DFT results

According to r²SCAN+rVV10, amorphous indium tin silicon oxide (In0.56Sn0.26Si0.18O1.72) (remark: a learned potential made the glass) has a mass density of 6.010 g/cm^3, a Young's modulus of 107 GPa, a ⟨CN_cation⟩ of 5.43, an average nearest-neighbor bond length of 2.061 Å and a ΔEf of -2.01 eV/atom.

According to a learned potential, amorphous silicon yttrium aluminum oxide (Si0.43Y0.37Al0.2O1.715) has a mass density of 3.555 g/cm^3, a total atomic number density of 74.70 atoms/nm³ and a ⟨CN_cation⟩ of 5.033.

At the r²SCAN+rVV10 level, amorphous ITZO (Zn:In:Sn = 51:36:13) (remark: a learned potential made the glass) shows a mass density of 6.381 g/cm^3, a Young's modulus of 110 GPa, a ⟨CN_cation⟩ of 4.99, an average nearest-neighbor bond length of 2.074 Å and a ΔEf of -1.68 eV/atom.

According to DFT-r2SCAN, amorphous Fe-Co-Nb-P (27 at.% Co, 10 at.% Nb and 5 at.% P, balance Fe) (remark: a learned potential made the glass) has a mass density of 7.975 g/cm^3, an average atomic coordination of 12.6, an average nearest-neighbor bond length of 2.604 Å and a ΔEf of 0.0361 eV/atom.

At the DFT-r2SCAN level, amorphous Co-B-C (28 at.% B and 6 at.% C, balance Co) (remark: a learned potential made the glass) shows a mass density of 7.912 g/cm^3, an average atomic coordination of 11.5, an average nearest-neighbor bond length of 2.324 Å and a ΔEf of 0.0484 eV/atom.

At the r²SCAN+rVV10 level, amorphous tantalum zirconium titanium oxide (Ta0.38Zr0.33Ti0.29O2.19) (remark: a learned potential made the glass) shows a mass density of 6.248 g/cm^3, a Young's modulus of 114 GPa, a ⟨CN_cation⟩ of 6.04, an average nearest-neighbor bond length of 2.028 Å and a ΔEf of -3.29 eV/atom.

At the DFT-r2SCAN level, amorphous Fe-P-B (17 at.% P and 12 at.% B, balance Fe) (remark: a learned potential made the glass) shows a mass density of 6.981 g/cm^3, an average atomic coordination of 11.9, an average nearest-neighbor bond length of 2.490 Å and a ΔEf of -0.101 eV/atom.

At the r²SCAN+rVV10 level, amorphous Sn64Si20Zn16 oxide (remark: a learned potential made the glass) shows a mass density of 5.607 g/cm^3, a Young's modulus of 111 GPa, a ⟨CN_cation⟩ of 5.30, an average nearest-neighbor bond length of 1.992 Å and a ΔEf of -1.95 eV/atom.

According to r²SCAN+rVV10, amorphous As-Te-Ge (37 at.% Te and 25 at.% Ge, balance As) (remark: a learned potential made the glass) has a mass density of 5.201 g/cm^3, a Young's modulus of 27.5 GPa, an average atomic coordination of 2.89, an average nearest-neighbor bond length of 2.583 Å and a ΔEf of 0.0867 eV/atom.

At the DFT-r2SCAN level, amorphous Mo56Ni32Nb12 (remark: a learned potential made the glass) shows a mass density of 9.576 g/cm^3, an average atomic coordination of 12.6, an average nearest-neighbor bond length of 2.765 Å and a ΔEf of 0.163 eV/atom.

At the r²SCAN+rVV10 level, amorphous Se-Ge (26 at.% Ge, balance Se) (remark: a learned potential made the glass) shows a mass density of 4.145 g/cm^3, a Young's modulus of 13.4 GPa, an average atomic coordination of 2.52, an average nearest-neighbor bond length of 2.375 Å and a ΔEf of -0.152 eV/atom.

According to r²SCAN+rVV10, amorphous yttrium hafnium zirconium oxide (Y0.45Hf0.29Zr0.26O1.775) (remark: a learned potential made the glass) has a mass density of 6.579 g/cm^3, a Young's modulus of 131 GPa, a ⟨CN_cation⟩ of 6.48, an average nearest-neighbor bond length of 2.202 Å and a ΔEf of -3.78 eV/atom.